Formula & System & Method & Remark & IAO partial charge on O in the ground state [e] \\
\hline
amorphous Al$_{2}$O$_{3}$/amorphous InGaZn$_{4}$O$_{7}$ heterostructure & O atom (bonded to 1 H at 1.00 Å, 1 Al at 1.91 Å and 2 Zn at 2.02 Å; bonded to the added H; 0.5 Å into the amorphous InGaZn4O7 from the interface) at W on Zn's site with added H (charge +5; 1.9 Å into the amorphous InGaZn4O7 from the interface) in a stack & hybrid DFT (HSE06) & one small model of the interface; includes a wider rearrangement of the stack; an unsure alignment & -0.99 \\
amorphous Al2O3 on amorphous SiO2 & O atom (bonded to 3 Al at 1.76 to 1.82 Å; 2.6 Å from the defect's centre; 2.9 Å into the amorphous Al2O3 from the interface) at an O vacancy (charge 0; 5.2 Å into the amorphous Al2O3 from the interface) in a stack & hybrid DFT (HSE06) & one small model of the interface & -0.89 \\
amorphous ZrO$_{2}$/amorphous Al$_{2}$O$_{3}$ heterostructure & O atom (bonded to 3 Al at 1.76 to 1.90 Å; 2.8 Å from the defect's centre; 2.7 Å into the amorphous Al2O3 from the interface) at an O vacancy (charge +2; 4.2 Å into the amorphous Al2O3 from the interface) in a stack & hybrid DFT (HSE06) & one small model of the interface; includes a wider rearrangement of the stack & -0.88 \\
Si(001) with an overlayer of HfO$_{2}$ & O atom (bonded to 2 Si at 1.68 to 1.69 Å and 1 Hf at 2.72 Å; 4.3 Å from the defect's centre; 0.4 Å into the amorphous HfO2 from the interface) at a Si dangling bond (backed by three Si) with N in place of the Si (charge 0; 1.0 Å into the Si from the interface) in a stack & hybrid DFT (HSE06) & one small model of the interface & -0.89 \\
SiO$_{2}$-covered GaN(1$\bar{1}$00) & O atom (bonded to 1 Si at 1.61 Å and 1 Ga at 1.78 Å with an angle of 140°; 2.9 Å from the defect's centre; 1.2 Å into the amorphous SiO2 from the interface) at an N vacancy (charge +1; 0.6 Å into the GaN from the interface) in a stack & hybrid DFT (HSE06) & one small model of the interface; atoms move off their sites & -0.86 \\
amorphous Al$_{2}$O$_{3}$/amorphous InGaZnO$_{4}$ heterostructure & O atom (bonded to 1 S at 1.67 Å, 1 Al at 2.01 Å and 1 In at 2.06 Å; bonded to the added S; 1.7 Å into the amorphous InGaZnO4 from the interface) at an O vacancy with added S (charge +2; 1.6 Å into the amorphous InGaZnO4 from the interface) in a stack & hybrid DFT (HSE06) & one small model of the interface & -0.72 \\
single-layer WS$_{2}$ with an amorphous HfO$_{2}$ overlayer & O atom (bonded to 4 Hf at 2.11 to 2.34 Å; 2.4 Å from the defect's centre; 4.7 Å into the amorphous HfO2 from the interface) at an O vacancy (charge +2; 5.2 Å into the amorphous HfO2 from the interface) in a stack & HSE06 on HSE06+D3(BJ) geometries & one small model of the interface; includes a wider rearrangement of the stack & -0.80 \\
amorphous La$_{2}$O$_{3}$/amorphous HfO$_{2}$ heterostructure & O atom (bonded to 3 La at 2.31 to 2.36 Å; 3.9 Å from the defect's centre; 6.3 Å into the amorphous La2O3 from the interface) at an O vacancy (charge +2; 3.5 Å into the amorphous La2O3 from the interface) in a stack & hybrid DFT (HSE06) & one small model of the interface; includes a wider rearrangement of the stack & -0.72 \\
SiO2 on 4H-SiC(11-20) & O atom (bonded to 1 C at 1.42 Å and 1 Si at 1.68 Å with an angle of 116°; 1.4 Å from the defect's centre; 0.4 Å into the amorphous SiO2 from the interface) at a Si vacancy (charge +1; spin moment 1 μB; 0.7 Å into the 4H-SiC from the interface) in a stack & hybrid DFT (HSE06) & one small model of the interface; includes a wider rearrangement of the stack; atoms move off their sites & -0.62 \\
SiO2 on Si0.75Ge0.25(110) strained to Si & O atom (bonded to 2 Si at 1.61 to 1.68 Å with an angle of 140°; 3.3 Å from the defect's centre; 0.8 Å into the amorphous SiO2 from the interface) at a Si dangling bond (backed by three Si, a centre of the Pb family) (charge -1; 0.5 Å into the Si0.75Ge0.25 from the interface) in a stack & hybrid DFT (HSE06) & one small model of the interface & -0.91 \\
amorphous Al$_{2}$O$_{3}$/amorphous In$_{3}$GaZn$_{2}$O$_{8}$ heterostructure & O atom (bonded to 3 Al at 1.78 to 1.94 Å; 2.2 Å from the defect's centre; 5.3 Å into the amorphous Al2O3 from the other interface) at an O vacancy (charge +2; 5.2 Å into the amorphous Al2O3 from the interface) in a stack & hybrid DFT (HSE06) & one small model of the interface; includes a wider rearrangement of the stack & -0.88 \\
film of ZrO$_{2}$ on SiO$_{2}$-covered Si(001) & O atom (bonded to 2 Si at 1.61 to 1.65 Å with an angle of 148°; 2.2 Å from the defect's centre; 1.1 Å into the amorphous SiO2 from the Si/SiO2 interface at the channel's upper face) at an O vacancy (charge 0; 0.1 Å into the amorphous SiO2 from the Si/SiO2 interface at the channel's upper face) in a stack & hybrid DFT (HSE06) & one small model of the interface & -0.90 \\